Simulation summary

At the r²SCAN+rVV10 level, SbO(SO4)F in P21/c shows a volume of 12 Å³/atom. According to G₀W₀@r²SCAN, beta-hafnium nitride bromide has a computed band gap by G0W0 of 3.15 eV. According to r2SCAN meta-GGA, the (11-24) surface of YCoSi₂ (yttrium cobalt silicide) in P6₃/mmc (without spin polarization) has a surface energy of 1.8 J/m2. At the r²SCAN+rVV10 level, CuAc₃SiSe₇ in P6₃ shows a bulk modulus of 55 GPa.